Computed values

Ti4ZnIn3 (space group P4/mmm, tetragonal) was studied in r2SCAN meta-GGA, where its bulk modulus B0 equals 103 GPa.